r²SCAN+rVV10 predicts that nitrogen-substituted Hf0.5Zr0.5O2 in the antipolar orthorhombic Pbca structure (3.12% of anion sites substituted, compensating vacancies on 1.56% of oxygen sites) (clamped to the polar phase's (111) plane at -2% biaxial strain, in its own lowest orientation, one quasi-random Hf16Zr16O61N2 cell) has a Hf effective coordination number of 6.7, an average bond length of Hf of 2.120 Å, a Zr effective coordination number of 6.7, an average bond length of Zr of 2.135 Å, an O effective coordination number of 3.4 and an average bond length of O of 2.127 Å.
r²SCAN+rVV10 gives Sr4Hf3O10 (Ruddlesden-Popper) ((001) film at +2% biaxial strain, space group P21/c) (remark: not checked against measurements; the Ruddlesden-Popper cell can't hold tilts that may lower it) an effective coordination number (ECoN) of Hf of 6, a largest deviation of Hf from its ideal lattice site of 0.11 Å and a largest deviation of O from its ideal lattice site of 0.43 Å.